Calculated properties

Formula  Space group  System  Method  Remark  Result
indium gallium zinc oxide (InGaZnO$_{4}$)  P2/m  complex of Al on the Ga site and Al on the Ga site, ordered arrangement of the alloy atoms  r²SCAN  -  lowest total energy found for defects 4.51 Å apart minus that of the nearest pair in the 0 charge state 0.00 eV; lowest total energy found for defects 4.61 Å apart minus that of the nearest pair in the 0 charge state 0.00 eV
SrSiO3  P-1  Si vacancy, site 2i at 0.38 0.66 0.71  r2SCAN with HSE06 band edges  further charges may be stable  (1-/2-) charge transition level above the VBM 3.02 eV; (1-/2-) charge transition level below the CBM 3.17 eV; (2-/4-) charge transition level above the VBM 4.29 eV; (2-/4-) charge transition level below the CBM 1.90 eV
Mg1 S5 Zn4  P3m1  Al on the Zn site, Wyckoff site 1b, x = 1/3, y = 2/3, z = 0.7  HSE06  -  (1+/0) charge transition level above the VBM 3.40 eV; (1+/0) charge transition level below the CBM 0.05 eV
vasilite (Pd$_{16}$S$_{7}$)  -  (100) surface plane, top layer 3 S, then 2 Pd  r²SCAN  -  WF 5.68 eV
Ba4ZrO6  R-3c  (10-11) surface, ending in O over Ba, from the bulk band edges  r²SCAN  -  ionisation energy 3.37 eV
Ga1 Ni2 V1  Fm-3m  neutral Ga-site vacancy, Ga-rich chemical potentials  r²SCAN  -  E$_{f}$ 2.08 eV
Ta2CTe2  R-3m  -  r2SCAN+rVV10  -  Φ$_{monolayer}$ 4.38 eV; overall nucleus-to-nucleus thickness of the 2D sheet 6.20 Å; relaxation strain of the exfoliated layer 0.0 %; repeat distance per layer in the bulk 9.93 Å; nearest atom-pair distance across the interlayer gap 4.22 Å
La2CuScTe5  Cmc21  (010) surface, ending in Te over ScTe, from the bulk band edges  r2SCAN+rVV10  -  electron affinity χ 4.48 eV